Computed values

Q: What does G0W0+BSE give for KLi2F3 (space group Immm, #71) (biaxial ε∥ = +1.6%, (010) plane)?
A: The ground-state direct-exciton binding energy is 1.759 eV, the photon energy of the first optically allowed exciton resonance is 9.963 eV and the 589 nm refractive index with excitonic contributions included is 1.409.

Q: What does HSE06+BSE give for CrAlCl6 (space group R-3, #148)?
A: The ground-state direct-exciton binding energy is 2.238 eV and the photon energy of the first optically allowed exciton resonance is 2.716 eV.

Task: estimate the HSE06+BSE result for ScTlGeI6 (space group P312, #149).
Answer: ground-state direct-exciton binding energy 0.601 eV and photon energy of the first optically allowed exciton resonance 2.493 eV

Task: estimate the G0W0+BSE result for indium orthoniobate (space group F-43m, #216).
Answer: ground-state direct-exciton binding energy 1.804 eV, photon energy of the first optically allowed exciton resonance 5.419 eV and 589 nm refractive index with excitonic contributions included 1.611

Task: estimate the HSE06+BSE result for MgSeO4 (space group I-4) (-0.75% biaxial strain in the (001) plane).
Answer: ground-state direct-exciton binding energy 2.955 eV, photon energy of the first optically allowed exciton resonance 4.717 eV and 589 nm refractive index with excitonic contributions included 1.570

Task: estimate the HSE06+BSE result for barium hexafluorostannate (space group R-3m, #166).
Answer: ground-state direct-exciton binding energy 2.122 eV, photon energy of the first optically allowed exciton resonance 6.104 eV and 589 nm refractive index with excitonic contributions included 1.587

Q: What does HSE06+BSE give for Rb2CdF4 (space group I4/mmm, #139)?
A: The ground-state direct-exciton binding energy is 1.744 eV, the photon energy of the first optically allowed exciton resonance is 5.193 eV and the 589 nm refractive index with excitonic contributions included is 1.525.

Q: What does HSE06+BSE give for magnesium metasilicate post-perovskite (space group Cmcm, #63)?
A: The ground-state direct-exciton binding energy is 0.602 eV, the photon energy of the first optically allowed exciton resonance is 6.315 eV and the 589 nm refractive index with excitonic contributions included is 1.787.
Experimentally, MgSiO3 (phase not stated) has a refractive index of 1.65 (at 589 nm).